DFT results

r²SCAN+rVV10 predicts that the reaction Si-CH3 + H2 → Si-H + CH4 of one molecule with one Si-CH3 bond in methyl-terminated OSG (SiCOH) with Me/Si ≈ 0.67 (Si27C18O45H54 cell) (one representative site, d(Si–C) = 1.83 Å, attacked Si bound to 3 O + 1 C, leaving C to 3 H + 1 Si, ∠Si–C–X = 109°, 110°, 113°) (remark: the glass is a bond-switching model) has a ΔZPE of the pre-reaction complex (vs. free molecule + bare glass) of 0.03 eV and a ΔZPE of reaction (free gas + empty glass → reacted glass + gas-phase by-product) of 0.19 eV.
r²SCAN+rVV10 predicts that the reaction Si-N + NH3 → Si-NH2 + H-N of one molecule with one Si-N bond in hydrogenated amorphous silicon carbonitride (SiCN:H) with 39% H (modelled as Si36N22C28H54) (at one 1.77 Å bond picked for a low transition state, with the attacked Si bonded to 3 N and 1 C, and the leaving N to 3 Si at angles of 118° and 122° to the bond) (remark: the glass is a bond-switching model) has a ΔZPE of the pre-reaction complex (vs. free molecule + bare glass) of 0.03 eV and a zero-point energy correction to the reaction energy (relative to the free gas and the empty glass) of 0.10 eV.